First-principles data

Co3NiAl3 (R3m) by PBEsol => density of states within about 0.4 eV of the Fermi level 1.009 states/eV per atom, spin polarisation near the Fermi level -37.53 %, largest spin moment on one atom 1.292 μB
Cu3SbSe4 (#121) by GAM => density of states within about 0.4 eV of the Fermi level 0.357 states/eV per atom
RuIr3 (P63/mmc), Ni substituting for Ir, 1 in 18 by PBEsol => substitution energy 0.14 eV
intermetallic Mg2LaPd2 (#139), Sc-on-La substitution (Sc_La), 1 out of 5 by PBEsol => lattice constant a 4.055 Å, lattice constant c 12.44 Å, mean distance from the doped site to its 8 nearest neighbours 3.061 Å, change in volume per atom -2.385 %